We ran HSE06 on Mg$_{4}$Pt$_{2}$Ag$_{5}$Pd (Cm) (remark: doubtful: it includes the strain energy of another functional's geometry) and found that its alloy formation enthalpy from the Cmmm parent compounds Mg$_{2}$PtPd$_{3}$ and Mg$_{2}$PtAg$_{3}$ is -6.770 meV atom⁻¹.
When Mg4Pt2AgPd5 (C2/m) is calculated with SCAN+rVV10 (remark: doubtful: it includes the strain energy of another functional's geometry), the alloy formation enthalpy from the Cmmm parent compounds Mg$_{2}$PtPd$_{3}$ and Mg$_{2}$PtAg$_{3}$ is -5.527 meV atom⁻¹.